Formula  Symmetry  Case  Functional  Result
rhombohedral YOF  #166  Ba-on-Y substitution (Ba_Y)  r²SCAN  nearest-neighbour distance dNN of Ba (neighbour: O), charge +1 2.50 Å; magnitude of the Ba displacement from its lattice site for defect charge +1 0.14 Å; nearest-neighbour distance dNN of Ba (neighbour: F), charge 0 2.49 Å; magnitude of the Ba displacement from its lattice site for defect charge 0 0.14 Å
normal spinel MgAl2O4  -  Ba-on-Al substitution (Ba_Al)  HSE  nearest-neighbour distance dNN of Ba (neighbour: O), charge -1 2.39 Å; magnitude of the Ba displacement from its lattice site for defect charge -1 0.05 Å